MgNbPt$_{2}$ (P4/mmm), (110)-oriented surface, 8.1-Å-thick slab | r2SCAN+SOC (remark: doubtful: it includes the strain energy of another functional's geometry) | surface energy γ 2.08 J m-2
shandite Co3Sn2Se2 (R-3m), neutral Co vacancy, 28-atom cell | LDA (remark: doubtful) | net μ$_{spin}$ per cell 0.006 μB
InNZr$_{2}$ MAX phase, $\mathrm{S_{N}}$ defect, sublattice concentration 1/8 | r²SCAN | energy of substitution 1.36 eV
Ni$_{5}$Pt$_{3}$Si$_{4}$ (I$\bar{4}$2m) | HSE06 | formation energy per atom -0.59 eV/atom